According to MS1, SrZn2 (space group I4_1/amd) has a ΔH_f of -0.22 eV per atom. According to HSE06 hybrid DFT, Mg4InSn (space group P4/mmm) (remark: doubtful: it includes the strain energy of another functional's geometry) has a ΔH_f of -0.13 eV per atom.